Computed values

crystal & case & method & remark & E$_{max}$(covered) − E$_{max}$(clean) along the proposed path, each referenced to the gas [eV] \\
\hline
the reaction H2* → 2 H* on Ir(111) precovered with 7.8 Cl per nm² & 1.03 nm² cell & rev-vdW-DF2 & this method missed its lab check on clean surfaces' barriers; the search may have missed a lower arrangement of the layer; no saddle was found on the path; it binds differently on the clean surface; the clean surface's value is doubtful & -0.07 \\
SiH$_3$CH$_3$* → SiH$_2$CH$_3$* + H* on CoSi$_2$(111), Si-terminated, 6.3 CH$_2$CHCH$_2$ nm⁻² precoverage & 1.12 nm² of surface per periodic cell & r²SCAN+rVV10//rev-vdW-DF2 & the same calculation in rev-vdW-DF2 missed its lab check on clean surfaces' barriers; the surface itself rearranges; the search may have missed a lower arrangement of the layer; no saddle was found on the path; it binds differently on the clean surface & 2.04 \\
the reaction Rh(C2H4)2(acac)* → Rh(C2H4)(acac)* + C2H4* on Rh(111) precovered with 10.2 Si per nm² & 1.57 nm² cell, acac: acetylacetonate & rev-vdW-DF2 & this method missed its lab check on clean surfaces' barriers; no saddle was found on the path; the clean surface's value is doubtful; further bonds break past the saddle; it binds differently on the clean surface & -0.97 \\